Simulation summary

Within r²SCAN, Sr₃Ag₄Zn₄ intermetallic [Immm, No. 71] is found to have a nearest-neighbour Zn–Zn distance of 2.57 angstrom, a shortest Ag–Zn bond length of 2.62 angstrom and a shortest Sr–Zn bond length of 3.39 angstrom.
Within r²SCAN, PtZn2Ga8 [C2/m] is found to have a shortest Pt–Ga bond length of 2.55 angstrom, a shortest Zn–Ga bond length of 2.55 angstrom and a nearest-neighbour Ga–Ga distance of 2.62 angstrom.
barium gold gallium germanide (BaAuGa₂Ge) [P4mm, No. 99] was studied in r²SCAN, where its shortest Au–Ga bond length equals 2.63 angstrom, its shortest Au–Ge bond length equals 2.63 angstrom and its shortest Ba–Ga bond length equals 3.47 angstrom.
Within r²SCAN, Pt₃Al₂ intermetallic [P-3m1, No. 164] is found to have a shortest Pt–Al bond length of 2.51 angstrom.
AcZnGeH [P3m1, No. 156] was studied in r²SCAN, where its shortest Zn–H bond length equals 1.84 angstrom, its shortest Zn–Ge bond length equals 2.52 angstrom and its shortest Ac–H bond length equals 2.53 angstrom.
thallium silver neptunium sulfide (Tl₄AgNp₃S₈) [R-3m, No. 166] was studied in r2SCAN+rVV10, where its shortest Np–S bond length equals 2.72 angstrom, its shortest Ag–S bond length equals 2.82 angstrom and its shortest Tl–S bond length equals 3.15 angstrom.
La₅YIn₄ intermetallic [P4/mmm, No. 123] was studied in r²SCAN, where its shortest La–In bond length equals 3.39 angstrom and its shortest La–Y bond length equals 3.70 angstrom.
Au₂O₂(SO₄) [Pc, No. 7] was studied in r²SCAN, where its shortest S–O bond length equals 1.48 angstrom and its shortest Au–O bond length equals 1.93 angstrom.
Within r2SCAN+U, potassium thallium uranium bromide (KTlUBr₆) [P-31c, No. 163] is found to have a shortest U–Br bond length of 2.80 angstrom, a shortest Tl–Br bond length of 3.31 angstrom and a shortest K–Br bond length of 3.34 angstrom.
CsFe(SeO₃)(SeO₄) [R32, No. 155] was studied in r2SCAN+U, where its shortest Se–O bond length equals 1.62 angstrom, its shortest Fe–O bond length equals 1.96 angstrom and its shortest Cs–O bond length equals 3.20 angstrom.
Within r²SCAN, K₆BrF₅ [C2/m, No. 12] is found to have a shortest K–F bond length of 2.53 angstrom and a shortest K–Br bond length of 3.05 angstrom.
Cr2RuRh [Pmmn] was studied in r²SCAN, where its shortest Cr–Ru bond length equals 2.60 angstrom and its shortest Cr–Rh bond length equals 2.62 angstrom.